DFT results

WMoS2Te2 [Pm] / TM (remark: doubtful: it includes the strain energy of another functional's geometry) / formation energy: -0.56 eV/atom